DFT results

According to LDA (VWN), Mo₃Au (Pm-3n, No. 223) has a density of electronic states g(E) within roughly 0.2 eV on either side of the Fermi level of 0.769 states/eV per atom.